the gas-phase reaction Si(OH)(OtBu)3 + HF → SiF(OH)(OtBu)2 + tBuOH | transition-state theory on ωB97M(2)//PBE0-D3(BJ) (remark: not checked against measurements; the barrier from the reactants' complex may be much higher) | log10 of the effective first-order rate constant in s⁻¹ for 100 Pa of coreactant at 200 °C -4.7 | log10 of the effective first-order rate constant in s⁻¹ for 100 Pa of coreactant at 300 °C -3.6 | log10 of the effective first-order rate constant in s⁻¹ for 100 Pa of coreactant at 400 °C -2.8
gas-phase reaction Rh(allyl)(cod) + NH3 → Rh(NH2)(cod) + propene, cod: 1,5-cyclooctadiene | transition-state theory on r²SCAN-D4//PBE0-D3(BJ) (remark: not checked against measurements; the saddle lies below the separated products; the barrier from the reactants' complex may be much higher) | log10 of the effective first-order rate constant in s⁻¹ for 100 Pa of coreactant at 200 °C -4.0 | log10 of the effective first-order rate constant in s⁻¹ for 100 Pa of coreactant at 300 °C -2.9 | log10 of the effective first-order rate constant in s⁻¹ for 100 Pa of coreactant at 400 °C -2.2
gas-phase reaction Hf(MeCp)2Me(OMe) + H2O → Hf(MeCp)2(OH)(OMe) + CH4 | transition-state theory on ωB97M-V//PBE0-D3(BJ) (remark: not checked against measurements; the barrier from the reactants' complex may be much higher) | log10 of the effective first-order rate constant in s⁻¹ for 100 Pa of coreactant at 200 °C -4.6 | log10 of the effective first-order rate constant in s⁻¹ for 100 Pa of coreactant at 300 °C -3.5 | log10 of the effective first-order rate constant in s⁻¹ for 100 Pa of coreactant at 400 °C -2.6
gas-phase reaction InI3 + H2S → InI2(SH) + HI | transition-state theory on ωB97M-V//PBE0-D3(BJ) (remark: not checked against measurements; the saddle lies below the separated products; the barrier from the reactants' complex may be much higher) | log10 of the effective first-order rate constant in s⁻¹ for 100 Pa of coreactant at 200 °C -1.3 | log10 of the effective first-order rate constant in s⁻¹ for 100 Pa of coreactant at 300 °C -0.6 | log10 of the effective first-order rate constant in s⁻¹ for 100 Pa of coreactant at 400 °C 0.0